Simulation summary

r2SCAN ΔSCF on r2SCAN+rVV10 geometries predicts that a surface Ti atom (bonded to H and 7 Si, and to B of the adsorbate; level with the adsorbate-free surface's top heavy atom) beside intact adsorbed BH3 on bare C54-TiSi2(001) (coverage 0.64 per nm²) (remark: its lab check passed, but had no case like this; the thin slab distorts; the surface is metastable, as it has a lower form; its calibration, in a metal, may not carry over; a bond of the surface opens) has a core-level Ti 2p3/2 binding energy (from the Fermi level, calibrated to one measured line) of 453.89 eV.
r2SCAN+rVV10 predicts that the ligand transfer F* + Si(CH3)3(NMe2) → NMe2* + SiF(CH3)3, which hands NMe2 to a top Al atom (originally bonded to 5 F) on 5-coordinate surface site on α-AlF3(01-12) (1.92 nm^2 surface supercell) (remark: not checked against measurements) has an adsorption energy before reaction (negative if bound) of -1.56 eV, a reaction energy (from the separated reactants to the adsorbed products, before desorption) of -0.65 eV and a reaction energy (from the separated reactants to the separated products, in the surface's lowest form found) of 0.11 eV.
optB88-vdW on rev-vdW-DF2 geometries predicts that an ordered monolayer of the carboxylic acid C7HF5O2 (R-COOH → RCOO* + H*, R = pentafluorophenyl, H* on a surface anion) on adsorbate-free AlN(10-10) (3.24 molecules per square nanometre, with 2 in the computational cell) (remark: not checked against measurements) has a reaction energy per molecule (from the uncoated surface and the gas, negative if favourable) of -5.26 eV.
ωB97M-V/SMD//B3LYP-D4 predicts that the aqueous cleavage of the Si-O bond of Si(OH)F2-OSiH3 (a cluster model of SiO2) by water (2 further explicit waters, in pure water, associative path) (remark: this method missed its lab check) has an electronic energy of the reactant complex relative to the separated reactants of -39.3 kJ/mol, an electronic energy of the first transition state relative to the separated reactants (Si-O forms and H transfer) of -4.2 kJ/mol, an electronic energy of the first intermediate relative to the separated reactants (adduct) of -31.0 kJ/mol, an electronic energy of the second transition state relative to the separated reactants (H transfer) of -17.3 kJ/mol, an electronic energy of the second intermediate relative to the separated reactants (adduct) of -22.6 kJ/mol and an electronic energy of the third transition state relative to the separated reactants (Si-O breaks) of -17.1 kJ/mol.
RPBE-D3//r2SCAN+rVV10 predicts that dicobalt hexacarbonyl tert-butylacetylene adsorbed on fluorinated bixbyite In2O3(111), with 3.4 bridging F per nm² (molecular adsorption, coverage 0.56 nm⁻²) (remark: not checked against measurements) has an adsorption energy (negative if bound) of -0.82 eV.
HSE06 (partly with r2SCAN force constants) + T-matrix gives Ru on B's site in zinc-blende BP (F-43m) (charge +1) (remark: not checked against measurements; from a small supercell, whose images affect the defect strongly) a lowest resonant phonon-scattering frequency (sharp or broad, from the scattering phase shifts) of 3.9 THz.
r2SCAN+rVV10 predicts that polar orthorhombic (Pca21) HfO2 with Al on 12.5% of the cation sites and Mo on 6.25% of the cation sites (stress-free, one quasi-random Hf26Al4Mo2O64 cell) has an effective coordination number of Al of 5.0, a mean bond length of Al of 1.920 Å, an effective coordination number of Hf of 6.4, a mean bond length of Hf of 2.114 Å, an effective coordination number of Mo of 4.8 and a mean bond length of Mo of 1.863 Å.
r2SCAN+rVV10//rev-vdW-DF2 predicts that the reaction SiH3CH3* → CH3* + SiH3* on Mo/Si-terminated tetragonal MoSi2(110) (remark: the same calculation in rev-vdW-DF2 missed its lab check) has an activation barrier from the adsorbed reactant of 1.20 eV and an energy of the transition state relative to the gas-phase reactant of -0.27 eV.
RPBE//r2SCAN+rVV10 predicts that the etch step F2(g) → F (on 2 La and 1 O) + F (on 3 La), with the surface's La-O formed (F2 breaking its F-F bond) on bare hexagonal La2O3(0001) (1.20 nm² cell) (remark: not checked against measurements) has a reaction energy (from the separated reactants to the product) of -2.30 eV.
HSE06 ΔSCF on r2SCAN+rVV10 geometries predicts that a C atom (bonded to H and 2 C) of intact adsorbed Pt(MeCp)Me3 on pristine β-Si3N4(0001) (0.67 nm⁻² coverage) (remark: its lab check passed, but had no case like this; the surface is metastable, as it has a lower form; partly dissociated, with a bond stretched by over 18%; at best metastable, as a reacted form is lower) has a core-level C 1s binding energy (from the vacuum level of the adsorbate-free surface, calibrated to one measured line) of 290.08 eV.
r2SCAN meta-GGA predicts that a Zn atom (bonded to 4 O; to 5 O without the defect; 2.72 Å from the defect) at an O vacancy (charge 0; the missing O was bonded to 2 Ga and 1 Zn; nearest metals Ga at 1.5 Å, Ga at 1.6 Å, Zn at 2.7 Å, Ga at 3.0 Å and Ga at 3.5 Å) in amorphous In-Ga-Zn oxide (In:Ga:Zn = 1:4:1) (remark: such values missed their lab check; a learned potential made the glass) has a quadrupole coupling C_Q of ⁶⁷Zn of 26.8 MHz and a field-gradient asymmetry η of 0.73.
r2SCAN + T-matrix gives Cd(Si) in 3C-silicon carbide (F-43m) (q = +1, 3 unpaired spins) (remark: not checked against measurements; the defect's scattering is probably a little low; a charged defect's resonance can depend on the cell's size; leaves out scattering by the defect's spin or reorientation) a lowest resonant phonon-scattering frequency (sharp or broad, from the scattering phase shifts) of 3.8 THz.
r2SCAN with HSE06 band edges predicts that Mn(Ba) in tetragonal perovskite barium titanium oxide (remark: the perfect host is probably unstable at 0 K; a further charge may be stable; the carriers may be the host's own; a charge may not be stable; this method missed its lab check) has a highest stable charge of 2 e.
r2SCAN meta-GGA predicts that an unsupported (11-20) film with a thickness of 0.65 nm, made of hexagonal molybdenum phosphide (P-6m2) (4 atomic planes, ordered array of 5.6 N adatoms per nm² on the upper surface, at 300 K, current flow in the [0001] direction) (remark: not checked against measurements; magnetic here, unlike the bulk, perhaps spuriously; functionals differ widely on its moments) has a ballistic conductance per width (Fermi level shifted by -0.2 eV) of 3.58 G₀/nm, a ballistic conductance per width (Fermi level shifted by -0.1 eV) of 3.15 G₀/nm, a ballistic conductance per width (Fermi level shifted by +0.1 eV) of 2.84 G₀/nm and a ballistic conductance per width (Fermi level shifted by +0.2 eV) of 3.04 G₀/nm.
r2SCAN+rVV10 predicts that Ge(100)-(2×1)-H with H–Ge–Ge–H dimers, after uptake of 0.8 O per nm² (1.28 nm^2 surface supercell) (remark: from a provisional projection) has a mean ICOHP of the intact back bonds to Ge before the modification (surface Ge bonded to 1 O of the added atoms) of -5.08 eV and a mean ICOHP of the intact back bonds to Ge after the modification (surface Ge bonded to 1 O of the added atoms) of -5.08 eV.
r2SCAN on HSE06 geometries predicts that the (N(O)–Sc(Hf)) defect complex in HZO (Pc) (polar orthorhombic phase, Hf and Zr in alternate (001) planes, charge +3, spin 1/2, on the O site with 2 Hf and 1 Zr at a mean 2.11 Å, about C1 symmetry, nucleus: N with 2 O at 1.34 to 1.35 Å, 1 Sc at 2.29 Å and 1 Hf at 2.30 Å, part of the defect and with the most spin) has a quadrupole coupling eQVzz/h of ¹⁴N of 4.67 MHz and a net spin on the atom (in its Voronoi cell) of 0.550 electrons.
HSE06 hybrid DFT predicts that Ni(Al) in cubic Ga3AlP4 (P-43m) (ordered alloy, elemental reference states for all atomic chemical potentials) (remark: a hybrid suits this metal reservoir poorly; not checked against measurements) has a formation energy with Fermi level in mid gap of 1.55 eV, a most stable charge with Fermi level in mid gap of -1 e, a formation energy with Fermi level at valence band top (charge 0) of 2.14 eV, a formation energy with Fermi level at valence band top (charge -1) of 2.69 eV and a formation energy with Fermi level at valence band top (charge -2) of 4.37 eV.
transition-state theory on PBEsol predicts that an adsorbed Mg monomer at a type-B step (triangular microfacet) on Hf(0001) (remark: the same calculation in r2SCAN+rVV10 missed its lab check on barriers) has a rate per path of descending the step by a hop (25 °C) of 0.91 s⁻¹, a rate per path of descending the step by a hop (100 °C) of 300 s⁻¹, a rate per path of descending the step by a hop (250 °C) of 230000 s⁻¹ and a rate per path of descending the step by a hop (400 °C) of 9e+06 s⁻¹.
DD-PBE0 on r2SCAN geometries gives an extra iridium atom in compacted amorphous SiO2 (charge state +3, EF at midgap, averaged over the lowest-energy site of each cell) (remark: not checked against measurements; the glass is a bond-switching model) a solution energy (against a free Ir atom) of 2.57 eV.
ωB97M-V/SMD//B3LYP-D4 gives the second intermediate in the aqueous cleavage of the Ge-O bond of Ge(OH)3-OGe(OH)3 (a cluster model of GeO2) by HF2⁻ (1 further explicit water, etchant at 1 mol/L, associative path; at this point: adduct) a Ge-O Wiberg bond order (bond to the leaving group) of 0.38, an intrinsic atomic orbital charge on the central Ge of 1.78 e, an intrinsic atomic orbital charge on the leaving O of -0.83 e and a Ge-F Wiberg bond order (new bond) of 0.52.
r2SCAN meta-GGA gives a Ga atom (bonded to 5 O; 2.49 Å from the defect) at an O vacancy holding one H (charge -1; as H on metal; the missing O was bonded to 3 In and 1 Ga; nearest metals In at 2.1 Å, In at 2.2 Å, Ga at 2.5 Å, In at 2.7 Å and In at 3.6 Å) in amorphous indium gallium oxide with an atomic In:Ga ratio of 3:1 (remark: not checked against measurements; a learned potential made the glass; it may ionize in a larger cell; metals trap two of the electrons, and in HSE06 such forms are almost never as stable as charge +1; without the cell's charged background, about 0.2 eV higher per unit of positive charge; with the core hole its sign may differ) an initial-state Ga 1s binding-energy shift (relative to its element's mean in the defect-free film) of 0.44 eV and an initial-state Ga 1s binding-energy shift (relative to the same atom without the defect) of 0.31 eV.
ωB97M-V/C-PCM//B3LYP-D4 predicts that the aqueous cleavage of the B-O bond of B(OH)F-OSi(OH)3 (a cluster model of borosilicate glass) by HF with H3PO4 (3 further explicit waters, etchant at 1 mol/L, its parts already together, associative path) (remark: this method missed its lab check; the change with temperature is unreliable; rough, as its top isn't a saddle) has a log10 of the Eyring rate per bond in s⁻¹ (80 °C, 1 mol/L of preassociated etchant) of 6.1 and a log10 of the Eyring rate per bond in s⁻¹ (160 °C, 1 mol/L of preassociated etchant) of 5.3.
PBE0-D3(BJ)//ωB97X-D3(BJ) predicts that the gas-phase dissociative electron attachment e⁻ + CrO2H(NMe2) → Cr(O)H(NMe2)⁻ + O (remark: not checked against measurements; the double hybrid and the other functionals disagree) has a thermochemical threshold energy at 0 K of 3.36 eV.
r2SCAN meta-GGA predicts that cubic scandium trialuminide (Pm-3m) (L12 phase, under P = 8 GPa, tensile loading along [111], remaining stress components relaxed, stress and strain referred to the hydrostatically compressed state) has a true tensile stress (at 1% tensile strain) of 2.49 GPa, a true tensile stress (at 2.5% tensile strain) of 5.86 GPa, a true tensile stress (at 5% tensile strain) of 10.7 GPa, a true tensile stress (at 7.5% tensile strain) of 14.7 GPa, a true tensile stress (at 10% tensile strain) of 18.0 GPa and a true tensile stress (at 12.5% tensile strain) of 20.8 GPa.
RPBE on rescaled r2SCAN geometries predicts that the bound Cl–vacancy pair, with the vacancy on the C site, in tetragonal Ti2CN (I41/amd) (Cl next to 6 Ti, 5 N and 7 C, one N atom on a site of C after leaving its own, vacancy formation included, Cl drawn from HCl with release of H2, removed C relative to elemental C) (remark: not checked against measurements) has a solution energy (without zero-point energy) of 2.87 eV and a solution energy (with zero-point energy from r2SCAN) of 2.89 eV.
r2SCAN meta-GGA gives an O atom (bonded to 2 Ga and 1 Zn; 2.77 Å from the defect) at an O vacancy holding one H (charge +1; as H on metal; the missing O was bonded to 2 Ga and 2 Zn; nearest metals Zn at 1.8 Å, Ga at 1.9 Å, Ga at 2.4 Å, Zn at 2.4 Å and Ga at 3.5 Å) in amorphous In-Ga-Zn oxide (In:Ga:Zn = 1:3:6) (remark: not checked against measurements; a learned potential made the glass; without the cell's charged background, about 0.2 eV higher per unit of positive charge; with the core hole its sign may differ) an initial-state O 1s binding-energy shift (relative to its element's mean in the defect-free film) of 0.39 eV and an initial-state O 1s binding-energy shift (relative to the same atom without the defect) of -0.05 eV.
rev-vdW-DF2 gives solid Mg2(tBu)4 (crystalline molecular solid, P21/c symmetry, primitive-cell Z = 4) a density of 1.008 g/cm³ and a lattice constant along the unique axis of 11.071 Å.
r2SCAN+rVV10 predicts that a tungsten vacancy close to the a-Al2O3/ML-WSe2 interface (3.2 Å into monolayer WSe2 from interface 2, site bonded to 6 Se) (remark: one site in one model; includes a wider rearrangement of the stack; the carrier is trapped on other atoms nearby; not converged with the cell's size; a broken-symmetry spin state; the same calculation in HSE06 missed its lab check) has a transition level above valence band of monolayer WSe2 (-1/-3) of 0.95 eV.
PBEsol (partly with r2SCAN force constants) + T-matrix and Boltzmann transport predicts that Si(In) in w-indium(III) nitride (1×10²⁰ cm⁻³ of defects in the +1 charge state, neglecting phonon-carrier scattering) (remark: the same calculation in r2SCAN missed its lab check on dopants that give free carriers; the defect's scattering is probably a little low; the host's gap nearly or wholly closes in this functional) has a mean phonon-defect scattering rate (0.5 THz) of 0.025 ns⁻¹, a mean phonon-defect scattering rate (1 THz) of 0.39 ns⁻¹, a mean phonon-defect scattering rate (1.5 THz) of 2.0 ns⁻¹, a mean phonon-defect scattering rate (2 THz) of 6.6 ns⁻¹, a mean phonon-defect scattering rate (3 THz) of 39 ns⁻¹ and a mean phonon-defect scattering rate (4 THz) of 62 ns⁻¹.
PBE0-D3(BJ)/SMD//B3LYP-D4 predicts that the aqueous-phase scission of the Si-C linkage by H3PO4 in the Si(OSiH3)(OH)2-CH3 cluster representing a low-κ SiCOH dielectric (extra explicit H2O: 3, etchant: 1 mol/L, pathway: direct, no adduct) (remark: this method missed its lab check) has a Gibbs energy of the reactant complex relative to the separated reactants (25 °C) of 6.6 kJ/mol, a Gibbs energy of the transition state relative to the separated reactants (Si-O forms, Si-C breaks and 3 H transfers, 25 °C) of 175.9 kJ/mol and a Gibbs energy of the product complex relative to the separated reactants (25 °C) of -76.0 kJ/mol.
r2SCAN on HSE06 geometries predicts that the (Al(Zr)–H(i)) defect complex in baddeleyite (zirconium oxide) (charge -1, spin 1/2, about C1 symmetry, nucleus: Zr with 7 O at 2.08 to 2.41 Å, with the most spin) (remark: this charge is never the stable one) has a net spin on the atom (in its Voronoi cell) of 0.307 electrons.
binary-encounter-Bethe (BEB) theory on G0W0 levels//ωB97X-D3(BJ) gives gaseous Ir(PF3)4 (name: tetrakis(trifluorophosphine)iridium) (remark: not checked against measurements) a total electron-impact ionization cross section at 50 eV of 24.3 Å², a total electron-impact ionization cross section at 70 eV of 28.0 Å², a total electron-impact ionization cross section at 100 eV of 29.3 Å², a total electron-impact ionization cross section at 200 eV of 26.1 Å², a total electron-impact ionization cross section at 500 eV of 16.9 Å² and a total electron-impact ionization cross section at 1000 eV of 10.7 Å².